According to DFT (PBEsol), SnHfO4 (C2/c, #15) (biaxially strained by +1.5% in the (100) plane, cell otherwise fixed) has an elastic strain energy of 7.311 meV per atom and a mean in-plane stress σ_∥ (positive = tensile) of 6.659 GPa.

At the r2SCAN+SOC level, L10 CuAu (uniaxial strain ∥ [100]: +2%, transverse dimensions constant) (remark: doubtful) shows an elastic strain energy of 3.963 meV per atom.